DFT results

DFT-HSE06 predicts that diffusion of interstitial H in zinc-blende SZn (path: the lowest for long-range travel, charge -1) (remark: not checked against measurements) has a lowest principal value of the migration dipole tensor, P<sub>saddle</sub> − ⟨P<sub>ground</sub>⟩ with the ground state averaged over its orientations (positive when it dilates the lattice) of -5.1 eV, an intermediate principal value of the saddle-point elastic dipole tensor relative to the orientation-averaged ground state (positive = expansive) of -3.4 eV and a largest eigenvalue of ΔP<sub>ij</sub> = P<sub>ij</sub>(saddle) − ⟨P<sub>ij</sub>(ground state)⟩ averaged over orientations (positive for lattice expansion) of 8.9 eV. DFT-r2SCAN predicts that Al on Hf's site next to F on O's site in monoclinic HfO2 in P21/c (charge 0, on the O site with 3 Hf at 2.04 to 2.14 Å) (remark: such values missed their lab check) has an initial-state chemical shift of the oxygen 1s binding energy for one atom 3.2 Å from the centre of the defect, referenced to the perfect lattice of 0.08 eV, an initial-state chemical shift of the oxygen 1s binding energy for one atom 3.3 Å from the centre of the defect, referenced to the perfect lattice of -0.01 eV, an initial-state chemical shift of the oxygen 1s binding energy for one atom 3.6 Å from the centre of the defect, referenced to the perfect lattice of -0.05 eV, an average change in oxygen 1s binding energy from its perfect-crystal value for 3 atoms 3.7 Å from the defect center (initial-state approximation) of 0.06 eV, an initial-state chemical shift of the oxygen 1s binding energy for one atom 5.1 Å from the centre of the defect, referenced to the perfect lattice of 0.15 eV and an initial-state chemical shift of the oxygen 1s binding energy for one atom 5.3 Å from the centre of the defect, referenced to the perfect lattice of -0.17 eV. DFT-r2SCAN predicts that P on Si's site next to interstitial O in β-Si3N4 in P63/m (charge -1) has a N Bader charge (one atom, 3.9 Å from the defect center) of -2.29 e, a Si Bader charge (one atom, 4.0 Å from the defect center) of 3.07 e, a N Bader charge (one atom, 4.0 Å from the defect center) of -2.31 e, a Si Bader charge (one atom, 4.2 Å from the defect center) of 3.07 e, a N Bader charge (one atom, 4.4 Å from the defect center) of -2.32 e and a N Bader charge averaged over 2 atoms located 5.3 Å from the center of the defect of -2.32 e. r²SCAN+rVV10 predicts that the reaction MoCl5 → MoCl4* + Cl* at a full inhibitor layer of trimethoxy(propyl)silane (bound by Si(nPr)(OMe)3 + H* → SiC5H13O2* + CH4O; 2.3 per nm²) on hydroxylated monoclinic ZrO2(-111), with 4.5 bridging OH per nm² (1.33 nm² cell) (remark: not checked against measurements; a higher saddle may lie on the way; from a constrained structure, not a true saddle) has a TS energy relative to separated reactants of 2.24 eV, an energy barrier with respect to the adsorbed state of 2.72 eV and a transition-state energy difference between the inhibited and uninhibited surfaces (inhibited − uninhibited, each at its best site) of 5.17 eV. harmonic transition-state theory on optB88-vdW//rev-vdW-DF2 gives the reaction Al(C2H5)(Cp)* → Al(C2H5)* + (Cp)* on Al-terminated θ-CuAl2(001) (remark: the same calculation in rev-vdW-DF2 missed its lab check on barriers; a bond is so stretched that an adsorbate may be little more than its pieces; the saddle has no imaginary mode on a rigid slab) a log10(k<sub>f</sub>/s⁻¹) at 200 °C of 12.2, a log10(k<sub>f</sub>/s⁻¹) at 300 °C of 12.2 and a log10(k<sub>f</sub>/s⁻¹) at 400 °C of 12.2. DFT-r2SCAN gives an O atom (bonded to 4 In; 3.07 Å from the defect) at an O vacancy holding one H (charge -1; as H on metal; the missing O was bonded to 3 In; nearest metals In at 1.4 Å, In at 1.9 Å, In at 2.3 Å, In at 3.1 Å and In at 3.8 Å) in In<sub>2</sub>O<sub>3</sub> in the amorphous phase (remark: such values missed their lab check; a learned potential made the glass; metals trap two of the electrons, and in HSE06 such forms are almost never as stable as charge +1) a ¹⁷O NMR quadrupolar coupling parameter C_Q of 2.88 MHz and an EFG tensor asymmetry of 0.05. DFT (LDA) predicts that rutile TiO2 with 2 Sc for Ti and 1 O vacancy in 8 formula units (lowest arrangement found, (101) film clamped to the lattice of MoO2, space group P1, the ideal rutile cell's axes) (remark: not checked against measurements; undoped rutile TiO2 comes out much too soft; includes local shifts around the defects) has an average polar displacement of Ti along a of 0.053 Å, an average polar shift of Ti in the b direction of 0.064 Å, a mean Ti polar displacement ⟨u<sub>c</sub>⟩ of 0.000 Å and an ionic polarization calculated from formal charges of 7.4 μC/cm2. LAK + Boltzmann transport predicts that the Si termination of MnP-type NiSi(001) with atomic O adsorbed at a coverage of one atom per cell (surface termination: first layer 0.59 Å above second layer ((Ni)), surface unit cell area 103 Å²) (remark: the same calculation in r2SCAN missed its lab check on pure metals; the bare face reconstructs in this cell; includes a change of the whole surface's reconstruction) has a surface diffuseness 1 − p (0 = fully specular) of 0.709, a direction-averaged (ρ − ρ<sub>bulk</sub>)·d per surface of a thick film of 12.72 μΩ cm nm, a Δρ·d per surface, thick-film limit, I ∥ [010] of 17.79 μΩ cm nm, a Δρ·d per surface, thick-film limit, I ∥ [100] of 7.69 μΩ cm nm, a diffuse electron scattering cross section per defect of 29.8 Å² and an increase in ρt over the clean surface, normalized to 1 defect per nm² of 5.34 μΩ cm nm. CCSD(T)//PBE0-D3(BJ) gives the gas-phase reaction SiH3Et → SiH2 + C2H6 a ΔH<sub>rxn</sub> at 298 K of 217.3 kJ mol⁻¹. rev-vdW-DF2 predicts that CHCHC* + O* → CCHC* + OH* on Ru(0001) (remark: this method missed its lab check) has an activation energy relative to the separately adsorbed reactants of 1.75 eV. HSE06 on r²SCAN geometries predicts that an O atom (bonded to 1 Ga and 2 Zn; 3.92 Å from the defect) at an O vacancy holding two H (charge 0; as two H on metals; the missing O was bonded to 3 In and 1 Ga; nearest metals Ga at 1.9 Å, In at 2.3 Å, In at 2.4 Å, In at 2.8 Å and In at 3.6 Å) in low-density a-InGaZnO<sub>4</sub> (ρ = 5.53 g/cm³) (remark: such values missed their lab check; a learned potential made the glass; includes a lasting rearrangement of the glass) has a ¹⁷O NMR quadrupolar coupling parameter C_Q of 4.63 MHz. ωB97M-V//ωB97X-D3(BJ) gives the gas-phase dissociation C6H5Cl⁺ → Ph⁺ + Cl (parent molecule: chlorobenzene) (remark: not checked against measurements) a D(0 K) of 3.39 eV. DFT-r2SCAN predicts that an O₂Si≡Si• centre near the SiO<sub>2</sub>/Si(001) interface, model 2 (0.9 Å into the amorphous SiO2 from interface 1, total charge 0, reaction: Si• + HCl → Si-Cl + H) (remark: one path at one site in one model; not checked against measurements) has a total-energy change from initial to final state of 0.23 eV. DFT-PBEsol predicts that polar orthorhombic (Pca21) Hf0.5Zr0.5O2 with Mg on 3.12% of the cation sites and compensating vacancies on 1.56% of the O sites ((001) film at -3% biaxial strain, one quasi-random Zr16Hf15MgO63 cell, uniform polarization reversal through the tetragonal structure) (remark: the same calculation in r2SCAN+rVV10 missed its lab check; real films switch at far lower fields) has an E<sub>c</sub>,int from the path's maximum slope, forward direction of 11.1 MV/cm and a homogeneous-switching coercive field from the path's steepest slope, backward of 10.2 MV/cm. rev-vdW-DF2 predicts that dissociation of adsorbed Al(CH<sub>3</sub>)<sub>2</sub>Cl<sub>2</sub> into adsorbed Al(CH<sub>3</sub>)<sub>2</sub>Cl and an adsorbed Cl atom on Al-terminated γ-TiAl(110) (remark: this method puts whole depositions too far uphill) has a reaction energy for separately adsorbed reactants and products of -0.02 eV. B3LYP-D4/C-PCM predicts that the first intermediate in the aqueous cleavage of the Si-Si bond of Si(OH)3-SiH3 (a cluster model of silicon) by OH⁻ (no further explicit waters, etchant at 1 mol/L, associative path; at this point: adduct) has a Si–Si(leaving group) distance of 2.370 Å. r²SCAN+rVV10 gives one N2 molecule in HfSiO<sub>4</sub> glass (at rest in the deepest energy well of a single cell, centered 2.74 Å from the closest atom of the undisturbed matrix, with a closest contact of 2.69 Å between N and O) (remark: a learned potential made the glass) a sum of the net Bader charges of the molecule's atoms of -0.03 e, a guest molecule bond length of 1.113 Å, a maximum atomic displacement of the glass of 0.11 Å and a glass strain energy of 0.05 eV. scalar-relativistic MP2 predicts that a neutral Mg atom interacting with a neutral Mo atom in vacuum (spin treatment: unrestricted, state: lowest found) (remark: unlike r2SCAN's) has a N<sub>α</sub> − N<sub>β</sub> at R = 0.45 Å of 0.00, a N<sub>α</sub> − N<sub>β</sub> at R = 1.6 Å of 2 and a N<sub>α</sub> − N<sub>β</sub> at R = 2 Å of 6. DFT-HSE06 predicts that a Cr-for-Si substitution (Cr<sub>Si</sub>) in 4H-CSi (4H polytype, charge 0, spin 1, on the quasi-cubic site of Si, about C3v symmetry, nucleus: Cr with 4 C at 1.94 to 1.97 Å, part of the defect and with the most spin) (remark: transition-metal guests' couplings missed their lab check; the orbital term is left out, and may be large) has a smallest-magnitude principal value of the ⁵³Cr hyperfine tensor of 13.9 MHz, a ⁵³Cr A-tensor principal component of second-largest magnitude of 17.7 MHz, a largest-magnitude principal HFCC A<sub>ii</sub>(⁵³Cr) of 17.7 MHz and a core-polarization correction to the Fermi-contact hyperfine coupling of chromium-53 of 61.7 MHz. PBEsol (partly with r²SCAN force constants) + T-matrix and Boltzmann transport gives a Cu-for-Mg substitution (Cu<sub>Mg</sub>) in MgO in Fm-3m (charge -1, defect conc. 1E20 cm-3, w/o free-carrier scattering) (remark: the same calculation in r2SCAN missed its lab check on dopants that give free carriers) an average inverse relaxation time for phonon-defect scattering at 2 THz (mass term only) of 0.32 ns⁻¹, an average inverse relaxation time for phonon-defect scattering at 3 THz (mass term only) of 2.3 ns⁻¹, an average inverse relaxation time for phonon-defect scattering at 4 THz (mass term only) of 14 ns⁻¹, an average inverse relaxation time for phonon-defect scattering at 6 THz (mass term only) of 160 ns⁻¹, an average inverse relaxation time for phonon-defect scattering at 8 THz (mass term only) of 33 ns⁻¹ and an average inverse relaxation time for phonon-defect scattering at 12 THz (mass term only) of 18 ns⁻¹. PBEsol on HSE06 geometries gives a vacancy of Y in cubic Y2O3 in Ia-3 (charge 0, spin 1/2, on the Y site with 6 O at a mean 2.28 Å, about C2 symmetry, nucleus: Y with 6 O at 2.16 to 2.57 Å, 2.57 Å from the atom with the most spin, mean of 2 alike) a site spin magnetisation (Voronoi-cell integration) of -0.001 electrons. PBE0-D3(BJ)//ωB97X-D3(BJ) gives the gas-phase dissociative ionization e⁻ + Zr(NEtMe) → Zr + NEtMe⁺ (rearranged) + 2 e⁻ (remark: not checked against measurements; a ground state's spin is unsure; an atom's spin-orbit lowering may be too small) a thermochemical reaction threshold ΔE(0 K) of 8.75 eV. r²SCAN+rVV10 gives the reaction O-H* + MoO2Cl2 → O-MoO2Cl* + HCl at a full inhibitor layer of acetylacetone (enol) (bound by Hacac + OH* → C5H7O2* + H2O; 3.6 per nm²), less one molecule per cell, on amorphous Al2O3 with 7.2 OH per nm² (1.11 nm² cell) (remark: not checked against measurements; one patch of a glass that a learned potential made; the slab has a lower form) a ΔE<sub>rxn</sub> (separated reactants → adsorbed products) of -0.99 eV and a ΔE, separated reactants → separated products of -0.80 eV. B2GP-PLYP-D3(BJ)//ωB97X-D3(BJ) gives the gas-phase dissociative ionization e⁻ + TiMe2 → TiMe⁺ + CH3 + 2 e⁻ (remark: not checked against measurements) a thermochemical reaction threshold ΔE(0 K) of 8.97 eV.